A neutral hafnium vacancy (site 3 of 3) in Hf$_{10}$Ge$_{7}$ (No. 162) (germanium-rich, 34 atoms/cell) was studied in PET-MAD-S 1.6 (machine-learned potential), where its ΔE$_{f}$ equals 1.63 eV.
Within HSEsol, a sheet of Hf2TaSe6 (R-3) (2 layers) is found to have a calculated bandgap of 0.00 eV.